Computed values

Task: estimate the r2SCAN result for Mn3Sn2 (Pnma).
Answer: mean Bader charge (Mn) 0.31 e and mean Bader charge (Sn) -0.46 e

Q: What does r2SCAN give for V<sub>3</sub>PdAu (I4mm, tetragonal)?
A: The resistivity times mean free path along worst axis is 27.8 ×10⁻¹⁶ Ω m².

Q: What does r2SCAN+rVV10 give for C<sub>9</sub>H<sub>7</sub>NS<sub>2</sub> (P2<sub>1</sub>/c, monoclinic)?
A: The calculated least direct gap is 2.95 eV.

Q: What does r2SCAN+U give for Ti<sub>2</sub>VO<sub>6</sub> (Pnnm, orthorhombic)?
A: The net magnetic moment is 0.00 μB/atom.

Q: What does r2SCAN+U give for CeHg2Co3F12 (C2/m)?
A: The energy above hull is 159 meV/atom and the density is 4.63 g/cm³.

Q: What does r2SCAN give for ScCuIn<sub>2</sub> (Cmcm, orthorhombic)?
A: The reflectance (450 nm) is 50 %, the reflectance (550 nm) is 52 %, the reflectance (633 nm) is 54 % and the reflectance (650 nm) is 54 %.

Q: What does r2SCAN give for Sr3IrO6 (R-3)?
A: The elastic constant (C15) is 5.0 GPa.

Q: What does r2SCAN give for Ta<sub>2</sub>V<sub>3</sub>Si (P6<sub>3</sub>/mmc, hexagonal)?
A: The resistivity times mean free path along worst axis is 14.9 ×10⁻¹⁶ Ω m².